Calculated properties

rhombohedral Cr3AlMn2Se8 (#166) | r2SCAN | density: 5.06 g/cm³ | energy above competing phases: 7 meV/atom | cohesive energy: 3.83 eV/atom
tetragonal AuKSe2 (#127) | r2SCAN | density: 5.88 g/cm³ | energy above competing phases: -47 meV/atom | cohesive energy: 3.03 eV/atom